CrFe2Cu (I4/mmm)
functional: PBEsol
remark: doubtful
compression modulus: 192 GPa